{"compound": "amorphous In-Zn oxide (In:Zn = 1:5)", "system": "Zn atom (with a share of the trapped electrons; neighbours O at 1.90 and 2.11 Å; H at 1.60 Å; nearest metal Zn at 2.88 Å; 1.6 Å from the defect) at an O vacancy with one H 2.3 Å away (charge -1; as H on metal; the missing O was bonded to 1 In and 4 Zn; the metals nearest to the vacant site are Zn at 1.5 Å, Zn at 1.7 Å, Zn at 2.0 Å, Zn at 2.4 Å and In at 2.4 Å)", "method": "DFT (r2SCAN)", "remark": "such values missed their lab check; a learned potential made the glass; it may ionize in a larger cell; metals trap two of the electrons, and in HSE06 such forms are almost never as stable as charge +1", "C_Q (e²qQ/h) of ⁶⁷Zn [MHz]": -38.6, "electric field gradient asymmetry parameter": 0.62}
{"compound": "amorphous 2:1:2 indium-gallium-zinc oxide", "system": "Zn atom (bonded to 4 O; 2.60 Å from the defect) at an O vacancy (charge 0; the missing O was bonded to 1 Ga and 3 Zn; nearest metals Zn at 1.2 Å, Ga at 1.9 Å, Zn at 2.3 Å, Zn at 2.6 Å and Zn at 3.6 Å)", "method": "HSE06 on r2SCAN geometries", "remark": "such values missed their lab check; a learned potential made the glass", "C_Q (e²qQ/h) of ⁶⁷Zn [MHz]": -33.3}
{"compound": "amorphous In-Ga-Zn oxide (In:Ga:Zn = 1:3:6)", "system": "Zn atom (bonded to 4 O; to 5 O without the defect; 3.52 Å from the defect) at an O vacancy holding one H (charge +1; as H on metal; the missing O was bonded to 1 Ga and 3 Zn; nearest metals Zn at 1.6 Å, Ga at 2.3 Å, Zn at 2.5 Å, Ga at 3.0 Å and Zn at 3.2 Å)", "method": "DFT (r2SCAN)", "remark": "such values missed their lab check; a learned potential made the glass", "C_Q (e²qQ/h) of ⁶⁷Zn [MHz]": 15.4, "electric field gradient asymmetry parameter": 0.86}
{"compound": "amorphous Ga-Zn-O with Ga:Zn = 1:5", "system": "Zn atom (bonded to 4 O; 3.19 Å from the defect) at an O vacancy (charge +2; the missing O was bonded to 1 Ga and 3 Zn; nearest metals Zn at 1.8 Å, Zn at 2.1 Å, Zn at 2.3 Å, Ga at 2.5 Å and Zn at 3.2 Å)", "method": "LAK on r2SCAN geometries", "remark": "such values missed their lab check; a learned potential made the glass", "C_Q (e²qQ/h) of ⁶⁷Zn [MHz]": 36.5}
{"compound": "amorphous Ga-Zn oxide (Ga:Zn = 1:2)", "system": "Zn atom (bonded to 4 O; 2.40 Å from the defect) at an O vacancy holding one H (charge +1; as H on metal; the missing O was bonded to 1 Ga and 3 Zn; nearest metals Ga at 1.8 Å, Zn at 2.3 Å, Zn at 2.4 Å, Zn at 2.5 Å and Zn at 3.6 Å)", "method": "HSE06 on r2SCAN geometries", "remark": "such values missed their lab check; a learned potential made the glass", "C_Q (e²qQ/h) of ⁶⁷Zn [MHz]": -25.1}
{"compound": "amorphous In-Ga-Zn oxide (In:Ga:Zn = 1:1:2)", "system": "Zn atom (bonded to 5 O; 3.00 Å from the defect) at interstitial H (charge -1; as H on metal; nearest metals Zn at 1.7 Å, Zn at 1.8 Å, Zn at 2.8 Å, Zn at 3.0 Å and In at 3.0 Å)", "method": "LAK on r2SCAN geometries", "remark": "such values missed their lab check; a learned potential made the glass; usually not the lowest form at this charge", "C_Q (e²qQ/h) of ⁶⁷Zn [MHz]": 15.4}
{"compound": "amorphous In-Zn-O with In:Zn = 1:3", "system": "Zn atom (bonded to 4 O; 3.82 Å from the defect) at an O vacancy (charge 0; the missing O was bonded to 2 In and 1 Zn; nearest metals Zn at 1.2 Å, In at 1.9 Å, In at 2.1 Å, Zn at 3.2 Å and Zn at 3.4 Å)", "method": "LAK on r2SCAN geometries", "remark": "such values missed their lab check; a learned potential made the glass", "C_Q (e²qQ/h) of ⁶⁷Zn [MHz]": 30.1}
{"compound": "amorphous 2:1:3 indium-gallium-zinc oxide", "system": "Zn atom (bonded to 4 O; 3.81 Å from the defect) at two interstitial H from a split H2 (charge 0; as one H on metal and a hydroxyl; the metals nearest to either H are Zn at 1.7 Å, Zn at 1.8 Å, Zn at 2.2 Å, In at 2.6 Å and In at 2.8 Å)", "method": "DFT (r2SCAN)", "remark": "such values missed their lab check; a learned potential made the glass", "C_Q (e²qQ/h) of ⁶⁷Zn [MHz]": 23.2, "electric field gradient asymmetry parameter": 0.81}
{"compound": "amorphous In-Zn oxide (In:Zn = 1:2)", "system": "Zn atom (bonded to 4 O; 3.42 Å from the defect) at interstitial H (charge -1; as H on metal; nearest metals Zn at 1.6 Å, Zn at 1.9 Å, In at 2.2 Å, Zn at 3.0 Å and In at 3.4 Å)", "method": "HSE06 on r2SCAN geometries", "remark": "such values missed their lab check; a learned potential made the glass; usually not the lowest form at this charge", "C_Q (e²qQ/h) of ⁶⁷Zn [MHz]": 18.2}
{"compound": "amorphous 1:3:2 indium-gallium-zinc oxide", "system": "Zn atom (bonded to 4 O at 1.92 to 2.06 Å), non-defective cell, melt-quench realization 8", "method": "r2SCAN with semicore states", "remark": "such values missed their lab check; a learned potential made the glass", "C_Q (e²qQ/h) of ⁶⁷Zn [MHz]": -19.2}
{"compound": "amorphous Ga-Zn oxide (Ga:Zn = 2:1)", "system": "Zn atom (bonded to 4 O at 1.94 to 2.00 Å), defect-free, quenched sample 6", "method": "LAK on r2SCAN geometries", "remark": "such values missed their lab check; a learned potential made the glass", "C_Q (e²qQ/h) of ⁶⁷Zn [MHz]": 20.0}
{"compound": "amorphous In-Zn-O with In:Zn = 2:1", "system": "Zn atom (bonded to 4 O; 2.68 Å from the defect) at an O vacancy (charge 0; the missing O was bonded to 3 In and 1 Zn; nearest metals In at 1.6 Å, In at 2.1 Å, In at 2.4 Å, Zn at 2.7 Å and In at 3.7 Å)", "method": "HSE06 on r2SCAN geometries", "remark": "such values missed their lab check; a learned potential made the glass; it may ionize in a larger cell", "C_Q (e²qQ/h) of ⁶⁷Zn [MHz]": 35.5}
{"compound": "amorphous In-Ga-Zn oxide (In:Ga:Zn = 3:2:1)", "system": "Zn atom (bonded to 4 O; 3.36 Å from the defect) at interstitial H (charge +1; as a hydroxyl; nearest metals Ga at 2.2 Å, Ga at 2.4 Å, Zn at 2.5 Å, In at 3.0 Å and In at 3.0 Å)", "method": "LAK on r2SCAN geometries", "remark": "such values missed their lab check; a learned potential made the glass", "C_Q (e²qQ/h) of ⁶⁷Zn [MHz]": -20.6}
{"compound": "amorphous Ga-Zn-O with Ga:Zn = 1:1", "system": "Zn atom (bonded to 2 O and 1 H; to 3 O without the defect; 1.71 Å from the defect) at an O vacancy holding one H (charge +1; as H on metal; the missing O was bonded to 2 Ga and 1 Zn; nearest metals Ga at 1.8 Å, Zn at 2.0 Å, Ga at 2.8 Å, Ga at 3.5 Å and Ga at 3.6 Å)", "method": "HSE06 on r2SCAN geometries", "remark": "such values missed their lab check; a learned potential made the glass", "C_Q (e²qQ/h) of ⁶⁷Zn [MHz]": 44.1}
{"compound": "amorphous 1:2:1 indium-gallium-zinc oxide", "system": "Zn atom (bonded to 4 O; 3.25 Å from the defect) at an O vacancy (charge +2; the missing O was bonded to 2 Ga and 1 Zn; nearest metals Ga at 1.9 Å, Zn at 2.3 Å, Ga at 2.6 Å, Zn at 3.2 Å and Zn at 3.2 Å)", "method": "LAK on r2SCAN geometries", "remark": "such values missed their lab check; a learned potential made the glass; the sign means little, as η is near 1", "C_Q (e²qQ/h) of ⁶⁷Zn [MHz]": 28.5}
{"compound": "amorphous 5:1:6 indium-gallium-zinc oxide", "system": "Zn atom (bonded to 4 O; 3.28 Å from the defect) at an O vacancy holding one H (charge -1; as H on metal; the missing O was bonded to 4 Zn; nearest metals Zn at 1.8 Å, Zn at 1.9 Å, Zn at 2.1 Å, Zn at 2.1 Å and Ga at 3.5 Å)", "method": "LAK on r2SCAN geometries", "remark": "such values missed their lab check; a learned potential made the glass; it may ionize in a larger cell; metals trap two of the electrons, and in HSE06 such forms are almost never as stable as charge +1", "C_Q (e²qQ/h) of ⁶⁷Zn [MHz]": 21.4}
{"compound": "amorphous 2:3:1 indium-gallium-zinc oxide", "system": "Zn atom (bonded to 4 O; 2.87 Å from the defect) at interstitial H (charge -1; as H on metal; nearest metals Ga at 1.7 Å, In at 2.2 Å, Ga at 2.8 Å, Zn at 2.9 Å and In at 3.0 Å)", "method": "HSE06 on r2SCAN geometries", "remark": "such values missed their lab check; a learned potential made the glass; usually not the lowest form at this charge; includes a lasting rearrangement of the glass", "C_Q (e²qQ/h) of ⁶⁷Zn [MHz]": 17.9}